compound & symmetry & method & V/N [A^3/atom] \\
\hline
Sc₂S & P4/nmm, #129 & PET-OMat-S (machine-learned potential) & 20.9 \\